HfTa5Ir10 [P2/m]; BEEF-vdW (remark: doubtful: it includes the strain energy of another functional's geometry); ΔE_mix vs. Pbam Hf₃Ir₅ and Pbam Ta₃Ir₅: 19.11 meV/atom